Calculated properties

- AgF3 (Pnma): PET-MAD-S 1.6 (machine-learned potential) formation enthalpy -1.15 eV/atom
- KCN (potassium cyanide) (Cc, #9), (010) facet, t_film = 8.7 Å: PET-OMAD-S (machine-learned potential) specific surface energy 0.17 J/m^2
- CoPt, (10-10)-oriented film, roughly 9 Å in thickness, outermost Pt sites occupied by Pd: HSE03 net spin moment 1.21 μB/atom
- Pt7Cu (Fm-3m), Zn substituting for Pt (next to 12 Pt), 1 in 28: r2SCAN near-Fermi-level density of states (DOS, window half-width ≈ 0.4 eV) 1.017 states/eV per atom
- BaRuY₃ (Pmma, #51), (001) facet, t_film = 19.9 Å: BEEF-vdW work function 2.89 eV
- fluorite-type platinum dialuminide, Fe_Pt defect, 1/16 substitution: HSE06 ΔE_sub 3.48 eV
- Gd₂GeO₅ (P2₁/c, #14), Sc_Ge defect, 1/4 substitution: PBEsol calculated maximum gap around the Fermi energy 3.032 eV, calculated occupied-unoccupied gap 0.000 eV
- As₂K (C2/m, #12), (110) facet, t_film = 13.7 Å: vdW-DF-cx CBM depth below vacuum 2.98 eV
- Li2CaGe (Fm-3m): HSE06 calculated maximum gap around the Fermi energy 0.349 eV, calculated occupied-unoccupied gap 0.349 eV
- CNbV (P3m1, #156), P_C defect (next to 6 V), 1/12 substitution: r2SCAN+SOC near-Fermi-level density of states (DOS, window half-width ≈ 0.4 eV) 0.554 states/eV per atom
- Ag₃Pt₅ (Cmmm, #65): r2SCAN (remark: doubtful: the k-mesh, or the interpolation on it, may be too coarse) unit cell dimension a 7.801 angstrom, lattice parameter b 8.149 angstrom, lattice constant c 3.996 angstrom
- HgSe₂TeZn₂ (P3m1, #156), V_Te⁰ defect, 24 atoms per supercell, pure elements as reference: HSE06 (remark: doubtful: it includes the strain energy of another functional's geometry) energy of formation 1.89 eV
- AuGa2, (111) film, about 10 Å thick, with Zn for the outermost Ga: PBEsol near-Fermi-level density of states (DOS, window half-width ≈ 0.2 eV) 0.372 states/eV per atom
- Ag₃FrRb₂Sb₂ (R-3m, #166), V_Fr⁰ defect, 32 atoms per supercell, pure elements as reference: PBEsol energy of formation 1.99 eV
- Au₂In₃ (P-3m1, #164): vdW-DF-cx near-Fermi-level density of states (DOS, window half-width ≈ 0.4 eV) 0.373 states/eV per atom
- Al₃NiY₃ (P-1, #2), Co_Ni defect, 1/4 substitution: HSE06 ΔE_sub 0.98 eV
- AlO₆Ta₂ (P4₂/mnm, #136), (001) facet, t_film = 13.4 Å: vdW-DF2 work function 5.26 eV
- NiZnAl4 (I41/amd): PBEsol compression modulus 99 GPa
- FeNi₃Pt₄ (I4/mmm, #139), (100) facet, t_film = 9.5 Å: r2SCAN ⟨d_NN⟩ 2.582 angstrom, geometric slab thickness excluding atomic radii 7.684 angstrom, shortest interatomic distance 2.543 angstrom
- Hf₂S₅SeTi (Cm, #8), 2D form, 1-layer: r2SCAN+D3(BJ) cleavage energy E_cl 0.36 J/m^2
- CuGaZr₄ (I422, #97): SG4 near-Fermi-level density of states (DOS, window half-width ≈ 0.4 eV) 1.061 states/eV per atom
- Au₂BaGaSi (P4/nmm, #129), (100) facet, t_film = 9.1 Å: WC (remark: doubtful: it includes the strain energy of another functional's geometry) specific surface energy 0.85 J/m^2
- Mn₂SiW (Fm-3m, #225), (110) facet, t_film = 10.1 Å: HSE06 net spin moment 0.46 μB/atom
- Ca₄MgTe₅ (R-3m, #166), (11-20) facet, t_film = 6.6 Å: r2SCAN IP 4.19 eV